Calculated properties

When W_5/ZrN(100) (clean surface) (unreacted on the surface) is calculated with r²SCAN+rVV10 (remark: this method missed its lab check; the program warned about an electronic state), the energy of the heaped or upright form less the flat-lying form is -1.10 eV.
When an unsupported 8-cation-layer Hf<sub>0.5</sub>Zr<sub>0.5</sub>O<sub>2</sub> (100) slab cleaved from the tetragonal P42/nmc phase (planes indexed in a 3.6 × 3.6 × 5.2 Å lattice, alternating hafnium and zirconium planes, 2 F replacing oxygen at each of 2 site(s) per 37 Å² per face) is calculated with r²SCAN+rVV10 (remark: not checked against measurements; it may have no barrier to the lower form; only metastable), the mean bond length in cation layer 1 (counted from the surface, mean of both faces) is 2.054 Å, the mean bond length in cation layer 2 (counted from the surface, mean of both faces) is 2.147 Å, the mean bond length in cation layer 3 (counted from the surface, mean of both faces) is 2.159 Å and the mean bond length in cation layer 4 (counted from the surface, mean of both faces) is 2.151 Å.
We ran RPBE//r²SCAN+rVV10 on the reaction Ga(CH3)* + F* + Al(CH3)3(g) → Ga(CH3)2* + AlF(CH3)2(g) at a top Ga atom (originally bonded to 5 F) on fivefold-coordinated site on GaF<sub>3</sub>(01-12) (simulation cell with a 2.01 nm² cross-section parallel to the surface) (remark: not checked against measurements; a state may be metastable) and found that its reaction energy of the ligand's uptake is -0.74 eV.
We ran DFT-LDA on wurtzite GaN with 33.3% Lu on the cation sublattice ((0001) film, -1% biaxial strain, one Ga<sub>32</sub>Lu<sub>16</sub>N<sub>48</sub> SQS) (remark: the same calculation in r2SCAN+rVV10 missed its lab check) and found that its optical permittivity perpendicular to c is 6.21 and its optical permittivity along c is 6.37.